Compound & Symmetry & Case & Functional & Remark & Result \\
\hline
YAM (Al$_{2}$Y$_{4}$O$_{9}$) & - & neutral Y-site vacancy (V$_{\mathrm{Y}}$) (site 4 of 4), supercell size: 60 atoms, reference: pure elements & HSE & - & formation energy E$_{f}$ 15.18 eV \\
OsCs$_{2}$O$_{2}$F$_{4}$ (0 1 0) surface & C2/m & 9.5-Å-thick slab & r²SCAN & - & surface energy γ 0.35 J/m² \\
WTiSi (0 0 1) surface & Pnma & 8.0-Å-thick slab & GGA-PBEsol & - & density of states within about 0.2 eV of the Fermi energy 0.582 states/eV per atom \\
Y$_{2}$La$_{3}$Mg (1 1 0) surface & P4/mmm & 10.3-Å-thick slab & TASK & - & density of states within about 0.2 eV of the Fermi energy 1.164 states/eV per atom \\
Ti$_{5}$HfSi$_{4}$ & P4/m & - & GGA-PBEsol & - & average volume per atom 15.3 Å³ per atom \\
Ga$_{4}$NiPd$_{3}$ & R3 & Au incorporated on the Ni sublattice (Au$_{\mathrm{Ni}}$), on 1 of 4 sublattice sites & DFT-LDA & - & density of states within about 0.4 eV of the Fermi energy 0.271 states/eV per atom \\
TcF2Cl2 & Cmmm & neutral Cl-on-Tc antisite, 30-atom cell & rVV10 & - & density of states within about 0.4 eV of the Fermi energy 0.920 states/eV per atom \\
CuAgBaSb$_{2}$ & - & film with its surfaces parallel to the (100) planes, ~7 Å thick, indexed on the ordered crystal's axes, outermost Cu replaced by Co & HSE & doubtful & work function 4.01 eV \\
GaAlY$_{4}$Ca$_{2}$O$_{2}$ & I4/mmm & - & SevenNet-0 (machine-learned potential) & - & formation energy -1.45 eV atom⁻¹ \\
AlGa$_{6}$As$_{4}$Sb$_{3}$ & Cm & neutral Sb-site vacancy (V$_{\mathrm{Sb}}$) (site 3 of 3), 42 atoms per supercell & r²SCAN & doubtful & net spin magnetic moment per cell 0.903 Bohr magnetons \\
Al$_{2}$Zr$_{5}$HfN$_{2}$ & Amm2 & - & GGA-PBEsol & - & incompressibility 146 GPa \\
AlIr$_{3}$V$_{2}$ & P4/mmm & Ge incorporated on the Al sublattice (Ge$_{\mathrm{Al}}$), on 1 of 4 sublattice sites & r2SCAN+SOC & - & density of states within about 0.4 eV of the Fermi energy 0.741 states/eV per atom \\
In3N2P & Cmc21 & Pb substituting for In (site 3 of 3), 1 in 12 & DFT-LDA & doubtful: it includes the strain energy of another functional's geometry & substitution energy E$_{sub}$ 1.48 eV \\
Sc6TeS4 & C2/m & - & r2SCAN+SOC & doubtful: the cell and its end members may not have kept one structure & energy of mixing ΔE$_{mix}$ (reference states: Sc$_{6}$S$_{5}$ and Sc$_{6}$Te$_{5}$, both in space group C2/m) 24.20 meV per atom \\
HfNi$_{2}$Ge$_{2}$ (1 0 0) surface & P4/nmm & 7.5-Å-thick slab & r2SCAN+rVV10 & - & surface energy γ 1.93 J/m² \\
Ag$_{5}$Pd$_{7}$ & Pmm2 & neutral Ag-site vacancy (V$_{\mathrm{Ag}}$) (next to 5 Ag and 7 Pd), 36 atoms per supercell & SOGGA & - & density of states within about 0.4 eV of the Fermi energy 0.949 states/eV per atom \\